Simulation summary

Cd4S3Se (space group I4/mmm, no. 139), ε_[100] = +2%, uniaxial
functional: HISS
volume: 21 Å³/atom

Ni3PdIn4 (space group Im-3m, no. 229)
functional: SCAN
remark: doubtful: it includes the strain energy of another functional's geometry
formation energy: -0.2 eV/atom

magnesite (magnesium carbonate) (space group R-3c, no. 167), under biaxial strain of +0.75% in the (0001) plane
functional: DFT-PBEsol
theoretical band gap: 5.0 eV

Cu2Ga2S3Se (space group Cm)
functional: MS-B86bl
remark: doubtful: it includes the strain energy of another functional's geometry
formation energy: -0.3 eV/atom

In2GaAlSb4 (space group P-4m2, no. 115)
functional: DFT-PBEsol
bulk modulus: 46 GPa

GeSiC2 (space group P-6m2, no. 187), ε_[1-100] = +0.5%, uniaxial
functional: GFN1-xTB (tight binding)
remark: doubtful: it relaxed to a cell whose proportions differ from the given one's by over 8%
volume: 18 Å³/atom

Ba2SnI6 (space group C2/m, no. 12)
functional: rVV10
electron effective mass: 0.69 m_e

Mg2Zn3S3Te2 (space group R3m, no. 160)
functional: DFT-PBEsol
shear modulus (Hill average): 20.40 GPa
Young's modulus (Hill average): 54.41 GPa
elastic constant C11: 84.39 GPa
elastic constant C12: 40.75 GPa
elastic constant C13: 34.13 GPa

Hf2GePtS8 (space group C2/m, no. 12)
functional: DFT-PBEsol
remark: without LO-TO splitting
highest zone-center phonon: 342 cm-1

ilmenite-type zinc metasilicate (space group R-3, no. 148)
functional: DFT (LDA)
theoretical band gap: 4.2 eV

CsScSe2 (space group R-3m, no. 166)
functional: LAK
theoretical band gap: 1.8 eV

GaAlB3N5 (space group R3m)
functional: DFT-PBEsol
hole mass (harmonic mean over directions): 0.972 m_e
shear modulus (Hill average): 163.4 GPa
Young's modulus (Hill average): 407.9 GPa
elastic constant C11: 486.1 GPa
elastic constant C12: 165.7 GPa

HgCd3S3Se (space group R3m, no. 160)
functional: r2SCAN+D3(BJ)
volume: 26 Å³/atom

Li2AgSbS4 (space group I-42m, no. 121)
functional: DD-RSH-CAM
theoretical smallest direct gap: 3.172 eV

Al2Se5 (space group I4/m, no. 87), under biaxial strain of +0.5% in the (001) plane
functional: PBEsol+D3(BJ)-ATM
remark: doubtful: the k-points may have missed a band edge, or a crossing of bands
theoretical band gap: 1.7 eV

Ti2SiO6 (space group C2, no. 5)
functional: DFT-HSE06
theoretical band gap: 5.5 eV